Calculated properties

Within HSE06 hybrid DFT, Y on Hf's site in HfO2 (space group Pca21) (in its lowest form at each charge) (remark: not checked against measurements) is found to have a defect relaxation volume in charge state -1 at E_F = E_VBM of 7.1 Å³, a relaxation volume in charge state -1 with the Fermi level at the conduction band minimum of 5.7 Å³, a strain derivative of the defect formation energy, dE_f/dε, for biaxial tension in the (001) plane, q = -1, E_F at the VBM of -129 meV/% and a strain coefficient of the formation energy for uniaxial stress along [100], tension positive, charge state q = -1, E_F = VBM of -16 meV/%. S substituting for Si at the (112)[1-10] symmetric tilt grain boundary in C11b MoSi2 (substituting on the most compressed Si site, one solute atom per 0.82 nm²) was studied in r2SCAN meta-GGA (remark: not checked against measurements), where its solute segregation energy, referenced to a substitutional site in bulk MoSi2 (negative values favour segregation) equals -0.14 eV. Within optB88-vdW//rev-vdW-DF2, the dissociation of an adsorbed C6 chain into 2 adsorbed CCC fragments on the Rh(211) surface (chain-C6: a chain of bare carbon atoms) (remark: not checked against measurements) is found to have a Δ_rE for separately adsorbed species of -0.09 eV. Si3Ge (P-4m2) with C on 3.12% of the Ge sites (3.8×10²⁰ cm⁻³) (ordered alloy, periodic array of neutral dopants, at the undoped r2SCAN lattice, no spin-orbit coupling) was studied in LAK on r2SCAN geometries (remark: not checked against measurements), where its energy of the conduction valley at 0.33 of the way from Γ to Z relative to the band edge (undoped host) equals 0.156 eV and its change on doping in the energy of the conduction valley at 0.33 of the way from Γ to Z relative to the band edge equals 0.012 eV. A self-supporting film (orientation (0001), thickness 1.11 nm) of hexagonal MoP (space group P-6m2, no. 187) (conduction along [1-100] at 300 K, ordered array of 5.5 oxygen adatoms per nm² on the upper face of 7 atomic layers ending in molybdenum on both sides) was studied in RPBE on rescaled r2SCAN geometries (remark: not checked against measurements), where its G_ball/W equals 7.94 G₀/nm, its ballistic conductance per unit cross-sectional area equals 0.550 ×10¹⁵ S/m², its per-area ballistic conductance ratio (G/A)/(G/A)_bulk equals 0.921, its conductivity relative to bulk at the same constant relaxation time equals 0.416 and its ballistic conductance ratio G/G_clean (same crystallographic direction) equals 0.842. Within PBEsol on HSE06 geometries, a defect pair of a substitutional Pd atom and a H interstitial defect in Si-I (charge 0, spin 1/2, about C1 symmetry, nucleus: Si with 4 Si at 2.35 to 2.36 Å, 3.83 Å from the atom with the most spin) (remark: the isotropic part lacks core polarization) is found to have a ²⁹Si a_iso of -17.5 MHz and an anisotropic part b of the silicon-29 hyperfine interaction (where A∥ = a + 2b) of -3.72 MHz. The nearest metal to an H on metal at an O vacancy holding two H (charge +2) in amorphous In-Ga-Zn oxide (In:Ga:Zn = 1:3:6) was studied in LAK ΔSCF on r2SCAN geometries (remark: not checked against measurements; a learned potential made the glass; some sites aren't minima in HSE06; some sites include a lasting rearrangement of the glass), where its site-to-site variation (1σ) in the Ga 2p core-level shift across the 4 sites where the atom in question is Ga equals 0.21 eV. A substitutional C impurity at the Ge site in zinc-blende Ge0.5Si0.5 (ordered structure, neutral charge state, defect concentration 1×10²⁰ cm⁻³) was studied in HSE06 (partly with r2SCAN force constants) + T-matrix and Boltzmann transport (remark: the same calculation in r2SCAN missed its lab check; the real, disordered material conducts heat much less well), where its reduction in lattice thermal conductivity at 300 K equals 42 % and its Δ(1/κ) at 300 K equals 5.5 m K/kW. Within optB88-vdW//rev-vdW-DF2, the reaction Al(iPr-amd)I* → AlI* + iPr-amd* on Al/Ni-terminated NiAl(110) (iPr-amd: N,N'-diisopropylacetamidinate) (remark: this method puts whole depositions too far uphill; a bond is so stretched that an adsorbate may be little more than its pieces) is found to have a Δ_rE for separately adsorbed species of 0.67 eV. Within LAK on r2SCAN geometries, an O atom (bonded to 2 In and 2 Zn; 3.78 Å from the defect) at interstitial H (charge -1; as H on metal; nearest metals Ga at 1.6 Å, Zn at 1.8 Å, Zn at 2.9 Å, Zn at 3.2 Å and Zn at 3.3 Å) in amorphous InGaZnO4 (remark: such values missed their lab check; a learned potential made the glass; the structure isn't a minimum in HSE06; usually not the lowest form at this charge; the sign means little, as η is near 1) is found to have a nuclear quadrupole coupling constant C_Q of ¹⁷O of -1.75 MHz. Within rev-vdW-DF2, trimethylchlorosilane (TMCS) on a bare (110)-oriented RuAl substrate (molecular adsorption, coverage 1.00 nm⁻²) (remark: the same calculation in r2SCAN+rVV10 missed its lab check; at best metastable, as a reacted form is lower in r2SCAN+rVV10) is found to have an adsorption energy, defined as E(adsorbate/surface) − E(surface) − E(free adsorbate) of -0.77 eV. Within r2SCAN with HSE06 band edges, a substitutional Ta impurity at the Al site in monoclinic YAl3N4 (space group Cm, no. 8) (ordered-alloy cell, site 2a, N coordination number 4, mean interatomic distance to these N atoms 1.95 Å) is found to have a maximum stable charge state of 2 e and a q_min (lowest stable charge state) of 0.00 e. the gas-phase reaction Si(NC4H8)(OMe)3 → Si(OMe)3 + NC4H8 (NC4H8: pyrrolidino) was studied in a collision-limit estimate on ωB97M(2)//PBE0-D3(BJ) (remark: not checked against measurements), where its maximum possible log10 k∞ at 200 °C, k∞ in s⁻¹ equals -27.3, its maximum possible log10 k∞ at 300 °C, k∞ in s⁻¹ equals -19.0 and its maximum possible log10 k∞ at 400 °C, k∞ in s⁻¹ equals -13.2. The reaction Hf(NEtMe)4 → C12H31HfN4* + H* (by C-H scission; Hf(NEtMe)4 = tetrakis(ethylmethylamido)hafnium) at a full inhibitor layer of pyridine (bound by pyridine → pyridine*; 2.5 per nm²), less one molecule per cell, on bare Ru(0001) surface (supercell area 1.57 nm², p_gas = 10 Pa) was studied in transition-state theory on r2SCAN+rVV10 (remark: not checked against measurements; with estimated vibrations), where its Arrhenius activation energy referenced to the adsorbed state at 250 °C equals 0.44 eV, its log10 of the forward prefactor in s⁻¹ at 250 °C, with the adsorbed state as the initial state equals 9.7, its log10 of the forward rate constant from the adsorbed state (s⁻¹) at 250 °C equals 5.5, its decadic logarithm of the reverse reaction rate constant, k in s⁻¹, at 250 °C equals 7.8 and its log10 of the reaction probability per surface collision at 250 °C equals -2.5. Within r2SCAN meta-GGA, orthorhombic AuTlSb (space group Pna2_1, no. 33) (r2SCAN-optimized geometry with lattice parameters c < a < b) (remark: without dispersion, so weakly bound layers or chains may lie too far apart) is found to have a G/A (ballistic) across (001) of 0.0937 ×10¹⁵ S/m², a G/A (ballistic) across (100) of 0.0831 ×10¹⁵ S/m², a G/A (ballistic) across (010) of 0.140 ×10¹⁵ S/m², a G/A (ballistic) across (110) of 0.0993 ×10¹⁵ S/m², a G/A (ballistic) across (101) of 0.0959 ×10¹⁵ S/m² and a G/A (ballistic) across (011) of 0.109 ×10¹⁵ S/m². Mo(C6H6)2 adsorbed on a full inhibitor layer of aniline (bound by aniline → C6H6N* + ½ H2; 2.0 per nm²), less one molecule per cell, on bare W(110) surface (cell footprint 1.48 nm²) was studied in rev-vdW-DF2//r2SCAN+rVV10 (remark: not checked against measurements; a structure isn't fully relaxed), where its E_ads of the molecule (negative = bound) equals -3.48 eV. An N atom (bonded to 2 C and Zr, and to Mo of the surface; one of 3 alike) of intact adsorbed Zr(NMe2)4 on pristine Mo(110) (surface coverage 0.89 nm⁻²) was studied in r2SCAN ΔSCF on r2SCAN+rVV10 geometries (remark: not checked against measurements), where its N 1s photoemission binding-energy shift ΔE_b from the N site bonded to 2 C and Zr in the gas-phase TDMAZr precursor, corrected by adding the surface's pre-adsorption work function equals 0.44 eV, its initial-state part of the N 1s shift (relative to N bonded to 2 C and Zr in gaseous Zr(NMe2)4, after adding the adsorbate-free surface's work function) equals 2.56 eV and its final-state (screening) part of the N 1s shift (relative to N bonded to 2 C and Zr in gaseous Zr(NMe2)4, after adding the adsorbate-free surface's work function) equals -2.12 eV. a rearranged form of hydroxylated hexagonal La2O3(0001), with OH, after adsorbing 1.7 HF per nm² (1.20 nm² cell) was studied in r2SCAN+rVV10 (remark: a rebuilt layer, which a real surface needn't reach), where its mean net Bader charge on added F coordinated to 4 La and lying more than 0.6 Å below at least one of them equals -0.83 e and its d_avg(F–La) for introduced F bound to 4 La (the highest of them more than 0.6 Å above that F) equals 2.566 Å. A Cl atom (bonded to Si, and to Ti of the surface; Cl-Si 2.39 Å, Cl-surface Ti 2.50 Å; one of 2 alike) of intact adsorbed Si(nPr)Cl3 on bare (100) face of TiN (surface coverage 0.86 nm⁻²) was studied in r2SCAN ΔSCF on r2SCAN+rVV10 geometries (remark: not checked against measurements; at best metastable, as a reacted form is lower; a bond of the surface opens), where its core-level Cl 2p3/2 binding-energy shift (relative to Cl bonded to Si in gaseous Si(nPr)Cl3, after adding the adsorbate-free surface's work function) equals -4.00 eV, its initial-state part of the Cl 2p3/2 shift (relative to Cl bonded to Si in gaseous Si(nPr)Cl3, after adding the adsorbate-free surface's work function) equals -1.70 eV and its final-state (screening) part of the Cl 2p3/2 shift (relative to Cl bonded to Si in gaseous Si(nPr)Cl3, after adding the adsorbate-free surface's work function) equals -2.30 eV. Within ωB97X-D3(BJ), gaseous SiEt4 (name: tetraethylsilane) is found to have a center-to-ligand Si-C separation of 1.881 Å, a min ∠C-Si-C of 108 ° and a maximum C–Si–C valence angle of 110 °. Within r2SCAN ΔSCF on r2SCAN+rVV10 geometries, a C atom (bonded to 3 H and Si; C-Si 1.85 Å) of intact adsorbed SiMe3(NHSiMe3) on dried non-crystalline SiO2 with strained, surface-exposed Si and free OH at an areal density of 1.4 nm⁻² (surface coverage 0.69 nm⁻²) (remark: not checked against measurements; one small patch, and a learned potential made the glass; the surface is metastable, as it has a lower form) is found to have a core-level C 1s binding-energy shift (relative to C bonded to 3 H and Si in gaseous SiMe3(NHSiMe3)) of 0.22 eV, an initial-state part of the C 1s shift (relative to C bonded to 3 H and Si in gaseous SiMe3(NHSiMe3)) of 0.94 eV and a final-state (screening) part of the C 1s shift (relative to C bonded to 3 H and Si in gaseous SiMe3(NHSiMe3)) of -0.72 eV. Within HISS, a substitutional Ag atom in diamond-cubic Ge (total magnetic moment 1 μB for q = -2 and 0 μB for q = -3) is found to have a ΔQ (-2/-3) of 2.47 amu^½ Å and a max. atomic displacement, -2/-3 of 0.09 Å. Al on C's site in C (space group Fd-3m) was studied in HSE06 hybrid DFT (remark: not checked against measurements), where its maximum stable charge state equals 1 e and its q_min (lowest stable charge state) equals -1 e. The band of the symmetric Si-H stretch of SiH2 bonded to Si (one mode per cell) at the reacting site after the step Si2H6(g) → Si2H5* + H* (at the two atoms of one dimer (bare Si and bare Si)) on clean Si0.75Ge0.25(001)-2×1 (cell covering 2.4 square nanometres) was studied in r2SCAN+rVV10 (remark: the product may have lower forms), where its average length of the stretching bonds equals 1.484 Å and its Cartesian interatomic force constant along the bond equals 16.7 eV/Å².